SrCaRuO4 (I4mm) by r2SCAN -> elastic stiffness C11 325 GPa, elastic stiffness C12 56.8 GPa, elastic stiffness C13 85.6 GPa, elastic stiffness C33 265 GPa, elastic stiffness C44 57.3 GPa, elastic stiffness C66 50.2 GPa
MgTi4Ni5 (P4/mmm) by r2SCAN -> elastic stiffness C11 177 GPa, elastic stiffness C12 125 GPa, elastic stiffness C13 116 GPa, elastic stiffness C33 180 GPa, elastic stiffness C44 50.6 GPa, elastic stiffness C66 60.4 GPa
Cr2AsN (Pmmn) by r2SCAN -> elastic stiffness C11 236 GPa, elastic stiffness C12 104 GPa, elastic stiffness C13 81.2 GPa, elastic stiffness C22 307 GPa, elastic stiffness C23 106 GPa, elastic stiffness C33 258 GPa
Mn2TiTe6 (C2/m) by r2SCAN+rVV10 -> elastic stiffness C46 7.4 GPa
Ba3Sb4O (P2_1/c) by r2SCAN+rVV10 -> elastic stiffness C46 -3.1 GPa
Sc6PdP2S3 (C2/m) by r2SCAN -> elastic stiffness C11 200 GPa, elastic stiffness C12 44.5 GPa, elastic stiffness C13 51.9 GPa, elastic stiffness C22 175 GPa, elastic stiffness C23 80.6 GPa, elastic stiffness C33 168 GPa
Y3PtAl3 (C2/m) by r2SCAN -> elastic stiffness C11 132 GPa, elastic stiffness C12 51.2 GPa, elastic stiffness C13 42.7 GPa, elastic stiffness C22 119 GPa, elastic stiffness C23 70.7 GPa, elastic stiffness C33 117 GPa
Hg2AsF6 (C2/m) by r2SCAN+rVV10 -> elastic stiffness C11 80.6 GPa, elastic stiffness C12 12.1 GPa, elastic stiffness C13 1.6 GPa, elastic stiffness C22 30.2 GPa, elastic stiffness C23 29.9 GPa, elastic stiffness C33 48.0 GPa
ThCo2Sn2 (P4/nmm) by r2SCAN -> elastic stiffness C11 161 GPa, elastic stiffness C12 68.8 GPa, elastic stiffness C13 81.9 GPa, elastic stiffness C33 145 GPa, elastic stiffness C44 34.1 GPa, elastic stiffness C66 50.9 GPa
LaY2Mg (P4/mmm) by r2SCAN -> elastic stiffness C11 58.3 GPa, elastic stiffness C12 11.8 GPa, elastic stiffness C13 34.3 GPa, elastic stiffness C33 44.3 GPa, elastic stiffness C44 40.2 GPa, elastic stiffness C66 32.9 GPa
Sr2YTaO6 (C2/m) by r2SCAN -> elastic stiffness C46 -7.6 GPa
CaAlSn (P6_3/mmc) by r2SCAN -> elastic stiffness C11 109 GPa, elastic stiffness C12 38.5 GPa, elastic stiffness C13 22.7 GPa, elastic stiffness C33 59.9 GPa, elastic stiffness C44 35.2 GPa
ScCu3Al2 (P6_3/mmc) by r2SCAN -> elastic stiffness C11 221 GPa, elastic stiffness C12 96.9 GPa, elastic stiffness C13 60.1 GPa, elastic stiffness C33 192 GPa, elastic stiffness C44 71.7 GPa
SrTiV2O8 (C2/m) by r2SCAN -> elastic stiffness C44 48.2 GPa, elastic stiffness C55 31.2 GPa, elastic stiffness C66 36.7 GPa, elastic stiffness C15 -23.1 GPa, elastic stiffness C25 -11.5 GPa, elastic stiffness C35 -3.2 GPa
ZrPdZn (Cmcm) by r2SCAN -> elastic stiffness C44 34.1 GPa, elastic stiffness C55 71.2 GPa, elastic stiffness C66 62.4 GPa
Pt9Al2Sn (P4/mmm) by r2SCAN -> elastic stiffness C11 339 GPa, elastic stiffness C12 191 GPa, elastic stiffness C13 185 GPa, elastic stiffness C33 337 GPa, elastic stiffness C44 95.1 GPa, elastic stiffness C66 102 GPa
hafnium diantimonide (Pnnm) by r2SCAN -> elastic stiffness C44 60.1 GPa, elastic stiffness C55 64.2 GPa, elastic stiffness C66 52.6 GPa
MgZrPt2Bi2 (I-42d) by r2SCAN -> elastic stiffness C11 160 GPa, elastic stiffness C12 81.3 GPa, elastic stiffness C13 79.2 GPa, elastic stiffness C33 162 GPa, elastic stiffness C44 47.9 GPa, elastic stiffness C66 42.3 GPa
Ta4BTe8 (Pbam) by r2SCAN+rVV10 -> elastic stiffness C44 41.9 GPa, elastic stiffness C55 20.8 GPa, elastic stiffness C66 40.7 GPa
Fe2GaSi (Pm-3m) by r2SCAN -> elastic stiffness C11 374 GPa, elastic stiffness C12 169 GPa, elastic stiffness C44 144 GPa
Li2SnSe3 (Cc) by r2SCAN+rVV10 -> elastic stiffness C44 12.4 GPa, elastic stiffness C55 12.2 GPa, elastic stiffness C66 11.2 GPa, elastic stiffness C15 -1.7 GPa, elastic stiffness C25 -0.7 GPa, elastic stiffness C35 -4.2 GPa
HfPdZnIn (F-43m) by r2SCAN -> elastic stiffness C11 150 GPa, elastic stiffness C12 126 GPa, elastic stiffness C44 67.1 GPa
Co2CuGe (I4/mmm) by r2SCAN -> elastic stiffness C11 298 GPa, elastic stiffness C12 75.0 GPa, elastic stiffness C13 147 GPa, elastic stiffness C33 209 GPa, elastic stiffness C44 127 GPa, elastic stiffness C66 51.7 GPa
Co3Rh2Ir4 (C2/m) by r2SCAN -> elastic stiffness C11 518 GPa, elastic stiffness C12 140 GPa, elastic stiffness C13 173 GPa, elastic stiffness C22 553 GPa, elastic stiffness C23 184 GPa, elastic stiffness C33 467 GPa